Computed values

We ran B3LYP-D4/C-PCM on the second transition state in the aqueous cleavage of the Si-N bond of Si(NHSiH3)2F-NHSiH3 (a cluster model of silicon nitride) by HF with H3O⁺ (3 further explicit waters, etchant at 1 mol/L, its parts already together, associative path; at this point: H transfer) and found that its interatomic distance r(Si-N) for the bond to the departing group is 1.708 Å and its magnitude of the unstable-mode frequency is 945 cm-1.